First-principles data

Formula, Case, Functional, Remark, ⁷³Ge principal hyperfine coupling constant of smallest magnitude [MHz], ⁷³Ge principal hyperfine coupling constant of intermediate magnitude [MHz], ⁷³Ge principal hyperfine coupling constant (largest in magnitude) [MHz]
zinc-blende SiGe, "hydrogen–vacancy defect pair (H_i–V_Si), an ordered alloy, charge 0, spin 1/2, about Cs symmetry, nucleus: Ge with 4 Si at 2.40 to 2.41 Å, 3.96 Å from the atom with the most spin, mean of 2 alike", HSE06, the isotropic part lacks core polarization, -8.85, -9.23, -15.9